Simulation summary

Compound	Space group	Case	Functional	Remark	Result
amorphous indium gallium zinc oxide with an atomic ratio of In:Ga:Zn = 2:1:3	-	O atom (bonded to 2 In and 2 Zn at 1.98 to 2.23 Å), defect-free, quenched sample 3	r2SCAN with semicore states	such values missed their lab check; a learned potential made the glass	electric quadrupole coupling constant C_Q of the O-17 nucleus -2.54 MHz
adsorbed SiH$_3$SiHSiH$_3$ on the mixed Ru/Si-terminated (110) surface of CsCl-type RuSi with a precoverage of 14.4 Si atoms per nm²	-	0.97 nm² cell	rev-vdW-DF2	the surface itself rearranges	sum of net atomic Bader charges over the adsorbate -0.05 e; work function shift upon adsorption 0.12 eV; maximum harmonic vibrational wavenumber of the adsorbate 2146 1/cm
V_O in a-In-Sc-O (In:Sc = 5:1)	-	mean over sites	HSE06 (relaxed in HSE06) + transition-state theory with r2SCAN prefactors	a learned potential made the glass; not checked against measurements	log10 of the vacancy hop rate (s⁻¹), lowest-barrier hop, charge state +2, 100 °C 4.7; log10 of the vacancy hop rate (s⁻¹), lowest-barrier hop, charge state +2, 250 °C 7.1; log10 of the vacancy hop rate (s⁻¹), lowest-barrier hop, charge state +2, 400 °C 8.4
reaction AlH3(N(CH3)3)* → AlH2(N(CH3)3)* + H* on Al-terminated Al3Ta(110) precovered with 5.7 I per nm²	-	1.4 nm² cell	harmonic transition-state theory on rev-vdW-DF2	this method missed its lab check on clean surfaces' barriers; the layer rearranges into a higher form than its reference, and a lower one may exist; an adsorbed state may be short-lived; may be too fast, as any rise to the separated fragments isn't counted	log10(k$_1$/s⁻¹), forward step, T = 200 °C 9.8; log10(k$_1$/s⁻¹), forward step, T = 300 °C 10.4; log10(k$_1$/s⁻¹), forward step, T = 400 °C 10.8
intermediate of the gas-phase ligand exchange MoO2(acac)2 + SiH3N(CH3)2 → MoO2(N(CH3)2)(acac) + SiH3OC(CH3)(CHC(CH3)(O))	-	singlet, with both the old and the new bonds; acac: acetylacetonate	PW6B95-D3(BJ)//ωB97X-D3(BJ) (ωB97X-V for some structures)	not checked against measurements	ΔH_298 with respect to the isolated reactants -10.5 kJ/mol
a-HfO$_2$/a-In$_2$O$_3$ stack	-	O atom (bonded to 1 N at 1.31 Å and 2 In at 2.26 to 2.34 Å; bonded to the added N; 1.7 Å into the amorphous In2O3 from the interface) at an O vacancy with 2 N in place of 2 O beside it (charge +5; spin moment 1 μB; 0.7 Å into the amorphous In2O3 from the interface) in a stack	HSE06 ΔSCF	atoms' shifts narrowly missed their lab check; one small model of the interface; the mean of any spin-split line; includes a wider rearrangement of the stack; an unsure alignment; atoms move off their sites; the defect has rebonded away from its first site	core-level shift (CLS) of O 1s from its mean binding energy inside the pristine (defect-free) amorphous In$_2$O$_3$ 2.34 eV
Ru(0001), with a full layer of H in fcc hollows	-	C atom (bonded to 3 H and C; one of 4 alike) of intact adsorbed SiH2(NEt2)2, coverage 0.63 per nm²	RPBE ΔSCF on r2SCAN+rVV10 geometries	not checked against measurements; at best metastable, as a reacted form is lower	core-level C 1s binding-energy shift (relative to C bonded to 3 H and C in gaseous SiH2(NEt2)2, after adding the adsorbate-free surface's work function) -0.63 eV
amorphous Ga-Zn-O with Ga:Zn = 1:1	-	O vacancy holding one H (charge +1)	r2SCAN	not checked against measurements; a learned potential made the glass; with the core hole its sign may differ; some sites include a lasting rearrangement of the glass	1σ of ΔE$_B$(O 1s, initial state) over 24 sites, each averaged over O within 4 Å of the defect, referenced to those atoms without the defect 0.10 eV
(0001)-oriented wurtzite Al$_{0.67}$Sc$_{0.33}$N between shorted (110)-oriented molybdenum electrodes	-	8 cation planes thick, ordered alloy with zigzag chains of the rarer cation, at -2% biaxial strain, bcc Mo strained to fit the film, abrupt single-domain model	PBEsol on r2SCAN+rVV10 geometries	the same calculation in r2SCAN+rVV10 missed its lab check; the electrode is strained by up to 6.3%; includes any change in the interface's bonding	ferroelectric modulation of the electron barrier height (polarisation away from minus towards the electrode) -0.60 eV
wurtzite zinc monoxide	P6$_3$mc	magnesium–silicon complex (Mg$_{\mathrm{Zn}}$–Si$_{\mathrm{Zn}}$), charge +2, Cs symmetry, local vibrational mode: the 6th highest of 9 found about its light atoms, mainly a stretch of O-Mg, in a phonon gap	r2SCAN	further local modes may be missing	mode kinetic energy fraction on the defect Si 0.03; polar angle θ of the displacement relative to c (defect Mg) 55 deg
gaseous MoF5(NHMe)	-	name: pentafluoro(methylamido)molybdenum	G0W0@ωB97X-D3(BJ)//ωB97X-D3(BJ)	not checked against measurements	binding energy of occupied level 13, counted from the highest, with levels of like energy grouped 17.0 eV; binding energy of occupied level 14, counted from the highest, with levels of like energy grouped 17.5 eV; binding energy of occupied level 15, counted from the highest, with levels of like energy grouped 18.3 eV; binding energy of occupied level 16, counted from the highest, with levels of like energy grouped 18.6 eV; binding energy of occupied level 17, counted from the highest, with levels of like energy grouped 23.1 eV; binding energy of occupied level 18, counted from the highest, with levels of like energy grouped 28.8 eV
Si dangling bond (backed by three C) with N in place of the Si near the interface of SiO2 on the polar faces of 4H-SiC (model 3)	-	0.7 Å into the 4H-SiC from interface 1, the Si face, (0001), of 4H-SiC against SiO2	r2SCAN	one site in one model; the same calculation in HSE06 missed its lab check	Fermi level above the 4H-SiC VBM at which charge states +1 and 0 have equal formation energy 0.49 eV
the aqueous cleavage of the Ge-O bond of GeF3-OSi(OH)3 (a cluster model of a silicate of Ge) by HF	-	3 further explicit waters, etchant at 1 mol/L, associative path	ωB97M-V/SMD//B3LYP-D4	this method missed its lab check	in vacuo electronic energy contribution to the free energy of activation at 25 °C 45.6 kJ/mol; continuum solvation component of the Gibbs free energy barrier at 25 °C -7.0 kJ/mol; contribution of the zero-point energy change to the free energy of activation at 25 °C 3.1 kJ/mol; ΔH$_{therm}$ contribution to ΔG‡(25 °C) -1.9 kJ/mol; entropic component of the activation free energy (−TΔS, 25 °C) 2.3 kJ/mol
cyclo[CH2CH2CH2CHCH] adsorbed on Mo/N-terminated β-Mo2N(001)	-	-	RPBE//rev-vdW-DF2	the same calculation in rev-vdW-DF2 missed its lab check	adsorption energy E$_{ads}$ (negative = bound) -0.25 eV; E$_f$ (vs. CH$_4$(g), H$_2$(g)) 5.12 eV
amorphous indium gallium zinc oxide with an atomic ratio of In:Ga:Zn = 1:2:1	-	O atom (bonded to 1 In and 2 Ga; 3.66 Å from the defect) at an O vacancy holding one H (charge -1; as H on metal; the missing O was bonded to 1 In, 1 Ga and 1 Zn; nearest metals Zn at 1.7 Å, Ga at 1.9 Å, In at 2.6 Å, Ga at 3.0 Å and Ga at 3.4 Å)	LAK on r2SCAN geometries	such values missed their lab check; a learned potential made the glass; it may ionize in a larger cell; metals trap two of the electrons, and in HSE06 such forms are almost never as stable as charge +1	electric quadrupole coupling constant C_Q of the O-17 nucleus -3.32 MHz
gaseous MnEt(CO)5	-	name: pentacarbonyl(ethyl)manganese	ωB97M-V without VV10//ωB97X-D3(BJ)	not checked against measurements	isotropic static electronic polarizability 19.1 Å3
reconstructed clean β-Si$_3$N$_4$(0001)	-	recoil ejection of Si from the surface, kick 50° from the outward normal at a random open azimuth to the Si atom, which has 3 Si-N bonds to the surface and lies 0.66 Å below the highest atom, 1.50 nm² cell at 0 K	r2SCAN	-	pre-kick mean Si-N bond length to the surface 1.70 Å; Bader partial charge on the recoil silicon atom before it is kicked 2.90 e; average net atomic charge (Bader) per N atom bonded to it before the recoil is applied -2.22 e
niobium monoarsenide	I4$_1$md	free-standing (112) slab, 0.68 nm thick,, 6 atomic layers, unlike faces with the top one Nb-terminated, with 3.2 N atoms/nm² adsorbed in an ordered layer on the top face, 300 K, current along [11-1]	r2SCAN	not checked against measurements; magnetic here, unlike the bulk, perhaps spuriously; functionals differ widely on its moments; very sensitive to the Fermi level	G$_{ball}$/W 0.785 G₀/nm; area-specific ballistic conductance G$_{bal}$/A 0.0895 ×10¹⁵ S/m²; ballistic conductance per unit area normalised by its bulk value 3.01; fraction of bulk conductivity at the same constant scattering time 1.94; relative contribution of the majority spin channel to the total ballistic conductance 53 %
aqueous [Ce(C$_2$O$_4$)$_2$(H$_2$O)$_4$]⁻ ⇌ [Ce(C$_2$O$_4$)$_2$(OH)(H$_2$O)$_2$]²⁻ + H$_2$O + H⁺	-	ligand, in any protonation state: oxalate	r2SCAN-D4/SMD//B3LYP-D4 with no outer waters and a literature proton hydration energy	the same calculation in ωB97M-V/SMD missed its lab check; the method's mean absolute error on like measurements is 4.0 log units; Ce's f orbital was held fixed, which can move it by several kJ/mol	pKa (25 °C) 13.5
monoclinic HfO2	P21/c	Al on Hf's site next to W on Hf's site, charge 0, spin 1/2, about C1 symmetry, nucleus: Hf with 7 O at 2.02 to 2.24 Å, 3.38 Å from the atom with the most spin	PBEsol on HSE06 geometries	-	net spin within the atom's Voronoi cell 0.009 electrons
Pca2₁ HfO$_2$ with Ba on 6.25% and Ta on 12.5% of the cation sites	-	stress-free, one quasi-random Hf26Ta4Ba2O64 cell, single domain, axis 1 the long one and 3 along the polarization as counted from fluorite	LDA	not checked against measurements	elastic stiffness constant C$_{44}$ 90 GPa; elastic stiffness constant C$_{55}$ 89 GPa; elastic stiffness constant C$_{66}$ 118 GPa
wurtzite gallium mononitride	-	interstitial gold atom (Au$_{\mathrm{i}}$), charge 0, spin 1/2, about C1 symmetry, nucleus: N with 4 Ga at 1.93 to 1.98 Å, 3.08 Å from the atom with the most spin	DD-PBE0 on HSE06 geometries	the sign means little, as η is near 1	e²Qq/h (¹⁴N) -0.45 MHz
reaction Me-amd* → CH3NC(CH3)NCH2* + H* on Ni/Si-terminated NiSi(010) (axes b < a < c)	-	Me-amd: N,N'-dimethylacetamidinate	RPBE//rev-vdW-DF2	not checked against measurements	reaction energy with each species adsorbed separately -0.20 eV
a free-standing (101) film of 6 cation layers cut from tetragonal (P42/nmc) Hf0.5Zr0.5O2	-	indexed on a 3.6 × 3.6 × 5.2 Å cell, Hf and Zr in alternate planes, bare, doped with 2 Sm for Hf and 1 O vacancy per 45 Å² cell, dopants in the outermost cation layer	PBEsol on r2SCAN+rVV10 geometries	the same calculation in r2SCAN+rVV10 missed its lab check; the doped film is only metastable; the doped film is only metastable with the dopants in the middle; includes a rearrangement of a face with the dopants in the middle	E$_{seg}$ relative to the middle of the film (negative means favorable) -0.744 eV per Sm